Computed values

With r²SCAN+U, we obtain for ZnCoPdO4 in Imma (at 600 K) a lattice contribution to the thermal conductivity parallel to a of 8.1 W/m-K, a κ_L along b of 12 W/m-K and a lattice thermal conductivity κ_l in the c direction of 8.5 W/m-K.
Calculations on monoclinic Ge2O7SrTi in C2 with r²SCAN yield a valence-band Fröhlich constant of 5.09, a binding energy E_pol of a hole polaron of 379 meV and a mean longitudinal optical phonon energy of 68 meV.
Calculations on half-Heusler BiNdPd (at 300 K) with r²SCAN+rVV10 yield a median mean free path of heat-carrying phonons of 29 nm, a κ-weighted median phonon speed of 1.9 km s⁻¹ and a median relaxation time τ of the heat carriers of 13 ps.
With r²SCAN+SOC, we obtain for stannite Cu2ZnSiTe4 in I-42m (remark: The undoped crystal's own electrons and holes change the coefficient by 10 μV/K or more up to 10¹⁹ per cm³ at 600 K and up to 10¹⁹ at 900 K, and the second set's often at heavier doping and lower temperature too. Those values, of which some even have their sign reversed, hang on the gap, and on giving electrons and holes the same relaxation time. r2SCAN usually makes a gap too narrow. HSE06 gives these bands a gap of 0.84 eV) a thermoelectric power of the undoped crystal parallel to the a axis at room temperature of -214 μV/K, a thermoelectric power of the undoped crystal parallel to the a axis at 600 K of -142 μV/K, a thermoelectric power of the undoped crystal parallel to the a axis at 900 K of -107 μV/K, an intrinsic Seebeck coefficient along the c axis at room temperature of -121 μV/K, an intrinsic Seebeck coefficient along the c axis at 600 K of -52 μV/K and an intrinsic Seebeck coefficient along the c axis at 900 K of -20 μV/K.
Calculations on triclinic In2MnSSe3 in P1 (at 600 K) with r²SCAN+rVV10 yield a cutoff frequency for 50% of the phonon heat transport in 100 nm grains of 36 cm⁻¹ and a cutoff frequency for 90% of the phonon heat transport in 100 nm grains of 66 cm⁻¹.
With PBEsol+U, we obtain for trigonal O14Ru3Sr6 in P3 a frequency ω of the strongest infrared-active mode of 515 cm⁻¹, a maximum IR mode intensity of 2796 km/mol, a combined IR intensity of all vibrational modes of 14446 km/mol and a maximum polar LO phonon wavenumber of 796 cm⁻¹.
With r²SCAN, we obtain for KIO3 in R3c a static ε_r of 9. When KIO3 (P1) is measured, the static permittivity is 16.9 (at 2 MHz).
Calculations on rhombohedral MgN2Ti in R-3m with r²SCAN (remark: has imaginary modes) yield a high-frequency dielectric constant of 9.98, a refr. index of 3.16, a refractive index anisotropy (Δn) of 0.792, a normal-incidence reflectance below the band gap of 0.270, an electronic polarisability of 6.99 Å³ per formula unit and a maximum polar LO phonon wavenumber of 710 cm⁻¹.
Calculations on rhombohedral B2CoO6Si in R-3 with r²SCAN+U and HSE06 yield a static ε_r of 8.
With HSE06+SOC, we obtain for rhombohedral In2P2Sr in R-3m a Seebeck coefficient α at 600 K without doping of -180 μV/K and a Seebeck coefficient α at 900 K without doping of -79 μV/K.
With r²SCAN, we obtain for tetragonal Ni2Sc2Sn in P4/mbm a superconducting pairing gap of 0.092 meV, a superconducting London penetration depth of 55 nm, a ξ of 650 nm, a phonon-enhanced Sommerfeld coefficient of 12 mJ/(K² mol of formula units), a N_↑(E_F) + N_↓(E_F) of 0.72 per eV per atom and an ω_p of 4.4 eV.
With r²SCAN+U, we obtain for orthorhombic MnO6SbV in Pbcn (at 300 K) a median v_g of heat-carrying phonons along the κ_max direction of 3.1 km s⁻¹ and a median lifetime of phonons carrying heat along the best-conducting direction of 10 ps.